[DFT-r2SCAN] PbZrO₃ (#99): theoretical density = 7.856 g cm⁻³, mean nearest-neighbour distance = 2.140 Å, a = 4.138 Å, lattice parameter c = 4.277 Å, smallest separation between any lead atom and another atom = 2.557 Å [observed: PbZrO3 (Pbam): density 8.3 g/cm³]
[PET-MAD-S 1.6+D3(BJ) (machine-learned potential)] In₅P₂Sb₃ (#160): E_form = -0.2 eV atom⁻¹
[PET-OMat-S (machine-learned potential)] Li₂LaIn (#225): atomic volume = 23 Å³ per atom
[PBE+D3(BJ)] TaMo₃S₈ (#187), +4.5% uniaxial strain along [0001], other dimensions held: density of electronic states g(E) within roughly 0.4 eV on either side of the Fermi level = 0.174 states/eV per atom, strain-induced change in total energy = 5.464 meV/atom, σ_uniaxial (tensile > 0) = 1.919 GPa